Calculated properties

| crystal | space group | case | functional | remark | result |
|---|---|---|---|---|---|
| Ta | Im$\bar{3}$m | Mn$_{\mathrm{i}}$ migration | RPBE on r²SCAN geometries | not checked against measurements; a lower path may be missing | transition-state solution energy of Mn, highest saddle, vs. elemental bulk Mn 3.16 eV |
| tungsten silicide WSi$_{2}$ | I4/mmm | Ni$_{\mathrm{i}}$ migration | optB86b-vdW on r²SCAN geometries | not checked against measurements; may not be converged with the cell's size; a lower path may be missing | transition-state solution energy of Ni, highest saddle, vs. elemental bulk Ni 5.39 eV |